| Formula | Symmetry | Theory | Real part of the dielectric constant at a wavelength of 633 nm | Imaginary part of the dielectric function at 633 nm |
|---|---|---|---|---|
| hexagonal Hf4AlC2N | No. 194 | r2SCAN meta-GGA | 7.6 | 19 |
| cubic NbMnRuIr | No. 216 | r2SCAN meta-GGA | 25 | 27 |
| trigonal La2Pt6Si | No. 164 | r2SCAN meta-GGA | 5.6 | 25 |
| tetragonal Ba2CaPd3Sb4 | No. 115 | r2SCAN+rVV10 | 2.3 | 6.7 |
| Y8GaAs3Se4 | R-3m | r2SCAN meta-GGA | 3.2 | 4.8 |
| cubic Pd3TiSe4 | No. 215 | r2SCAN+rVV10 | -3.8 | 3.5 |
| hexagonal ScIrGe | No. 189 | r2SCAN meta-GGA | 3.4 | 16 |
| orthorhombic Y5RuPd2 | No. 55 | r2SCAN meta-GGA | -0.52 | 14 |
| monoclinic Ti2TeSe3 | No. 6 | r2SCAN+rVV10 | 1.4 | 9.0 |
| orthorhombic BaCuMgTe3 | No. 63 | r2SCAN+rVV10 | 4.5 | 0.75 |
| Zr10Ga3Bi3 | P-62m | r2SCAN meta-GGA | 4.1 | 21 |
| Sr3Mg2Ag7 | R-3m | r2SCAN meta-GGA | -14 | 6.6 |
| RuSi | P21/c | r2SCAN meta-GGA | 14 | 13 |
| hexagonal SnNb3Se6 | No. 182 | r2SCAN meta-GGA | 12 | 9.7 |
| tetragonal Ca2MgIr3Si4 | No. 115 | r2SCAN meta-GGA | -10 | 11 |
| monoclinic YCuAg | No. 12 | r2SCAN meta-GGA | -7.1 | 13 |
| rhombohedral LaScAu4Al2 | No. 166 | r2SCAN meta-GGA | -10 | 14 |
| tetragonal Ti2Ir9Zn | No. 123 | r2SCAN meta-GGA | 7.5 | 33 |
| monoclinic TaMo10 | No. 12 | r2SCAN meta-GGA | -0.95 | 31 |
| monoclinic Ca2Mg3Ga2 | No. 12 | r2SCAN meta-GGA | -13 | 16 |
| monoclinic Ta2Ga3 | No. 12 | r2SCAN meta-GGA | 4.2 | 23 |
| tetragonal CaPd4Sb2 | No. 136 | r2SCAN meta-GGA | -6.5 | 13 |
| Hf2AgIn3 | P4/mmm | r2SCAN meta-GGA | 2.6 | 25 |
| tetragonal ZrPd12Sn3 | No. 123 | r2SCAN meta-GGA | -3.8 | 34 |
| CaCo2RhSi2 | Imma | r2SCAN meta-GGA | -0.79 | 18 |
| tetragonal Sr2CuGa3Al4 | No. 115 | r2SCAN meta-GGA | 8.6 | 27 |
| orthorhombic V2Rh3Ir3 | No. 47 | r2SCAN meta-GGA | -1.6 | 59 |
| tetragonal Mg3Au4In | No. 123 | r2SCAN meta-GGA | -31 | 18 |
| orthorhombic YAuZn2 | No. 63 | r2SCAN meta-GGA | -4.6 | 15 |
| orthorhombic Ti2PdN | No. 63 | r2SCAN meta-GGA | 0.13 | 21 |
| tetragonal Sc3Rh2Pd | No. 123 | r2SCAN meta-GGA | -4.5 | 9.6 |
| tetragonal La2PdAu3Zn4 | No. 115 | r2SCAN meta-GGA | -8.0 | 11 |